{"compound": "Lu₃AlO", "space_group": "Pm3̄m", "method": "PBEsol", "V/N [Å³/atom]": 18.9}
{"compound": "L12 TiPd3", "space_group": "Pm-3m", "method": "HSE06", "computed Eg [eV]": 0.00}
{"compound": "Sn₂Cd₂SeSTe₂", "space_group": "Pm", "method": "r²SCAN+rVV10", "mean interatomic distance between cadmium and its 3 nearest neighbouring atoms [Å]": 2.840}
{"compound": "AgGaSeS", "space_group": "Pmm2", "system": "3 + 3 superlattice", "method": "SevenNet-0+D3(BJ) (machine-learned potential)", "bulk elastic modulus [GPa]": 60}
{"compound": "Ti₃V₃MoFe", "space_group": "R3̄", "system": "(2+2) SL", "method": "HSE06", "E_form [eV atom⁻¹]": 0.20}
{"compound": "Cd₂Ti₄SiC", "space_group": "P2/c", "system": "(2+2) SL", "method": "r2SCAN", "density [g/cm3]": 5.570, "average distance from each atom to its closest neighbor [Å]": 2.357, "lattice parameter along the a axis [Å]": 7.560, "cell length b [Å]": 6.845, "length of lattice vector c [Å]": 5.509, "angle β between the conventional lattice vectors a and c [degrees]": 107.3}
{"compound": "Cu₃Ag₃Al₂", "space_group": "Pmm2", "system": "(1+1) SL", "method": "EAM (force field)", "bulk elastic modulus [GPa]": 112}
{"compound": "Ca2PN3", "space_group": "Cmc21", "method": "SevenNet-0 (machine-learned potential)", "Hill shear modulus [GPa]": 50.61, "Young's modulus (Voigt–Reuss–Hill average) [GPa]": 132.8, "largest normal-mode wavenumber at the simulation cell's Brillouin-zone center [cm-1]": 928.6, "Voigt-Reuss-Hill Poisson ratio ν_VRH": 0.312, "longitudinal wave speed cL in a polycrystal [km s⁻¹]": 7.825, "polycrystalline transverse sound velocity [km s⁻¹]": 4.088}